First-principles data

crystal, symmetry, case, theory, remark, result
orthorhombic TaWMo2S8, "Pmm2, orthorhombic", +0.8% [001] uniaxial strain, PBE+D3(BJ), -, density of states within about 0.4 eV of the Fermi energy 0.227 states/eV per atom; E_strained − E_unstrained 0.695 meV per atom; uniaxial stress (tension positive) 1.702 GPa
trigonal TaNbC, "P3m1, trigonal", "under uniaxial strain of +3% in the [0001] direction, other dimensions fixed", PBE, -, density of states within about 0.4 eV of the Fermi energy 0.370 states/eV per atom; E_strained − E_unstrained 16.68 meV per atom; uniaxial stress (tension positive) 12.43 GPa
monoclinic Zr2TiN3, "P2/m, monoclinic", -, rSCAN, -, density of states within about 0.4 eV of the Fermi energy 0.390 states/eV per atom
cubic La4Sb3, "I-43d, cubic", -, revTPSS, doubtful, density of states within about 0.4 eV of the Fermi energy 0.928 states/eV per atom
CuNi4AlSe8, F-43m, -, PBEsol, -, density of states within about 0.4 eV of the Fermi energy 0.600 states/eV per atom
orthorhombic Ge2ScGa3S8, "C222, orthorhombic", -, PBE, -, density of states within about 0.4 eV of the Fermi energy 0.208 states/eV per atom
NbW3S8, Pmm2, -, optB88-vdW, -, density of states within about 0.4 eV of the Fermi energy 0.282 states/eV per atom
Cu3Zn3OS5, P3m1, -, LDA, -, density of states within about 0.4 eV of the Fermi energy 0.229 states/eV per atom
orthorhombic Hf2ZrNbO8, "Pmm2, orthorhombic", -, PBE+U, doubtful, density of states within about 0.4 eV of the Fermi energy 0.258 states/eV per atom
monoclinic ZrHf5C6, "C2/m, monoclinic", at the lattice parameters of ZrTa5C6, PW91, -, density of states within about 0.4 eV of the Fermi energy 0.140 states/eV per atom
hexagonal CaZn2, "P6/mmm, hexagonal", -, PBE, -, density of states within about 0.4 eV of the Fermi energy 0.619 states/eV per atom
Nb5N6, P63/mcm, -, LAK, -, density of states within about 0.4 eV of the Fermi energy 0.312 states/eV per atom
monoclinic ScNi6C2Te2, "Pm, monoclinic", -, PBE, -, density of states within about 0.4 eV of the Fermi energy 0.567 states/eV per atom
cubic CoSb2, "Pa-3, cubic", -, r2SCAN, -, density of states within about 0.4 eV of the Fermi energy 0.814 states/eV per atom
PtNiSi2, Pmn21, Pm order with 100% unlike pairs, r2SCAN, -, density of states within about 0.4 eV of the Fermi energy 0.279 states/eV per atom
Ru7Rh2Pt5, P3m1, -, r2SCAN, -, density of states within about 0.4 eV of the Fermi energy 1.159 states/eV per atom